- Si2CN4 in Aea2, Be on C's site: DD-RSH-CAM (remark: this charge state isn't settled) distance from the Be atom to its nearest neighbour, N (charge -1) 1.41 Å, displacement of the Be atom from the lattice site (charge -1) 0.23 Å, distance from the Be atom to its nearest neighbour, N (charge -2) 1.46 Å, displacement of the Be atom from the lattice site (charge -2) 0.61 Å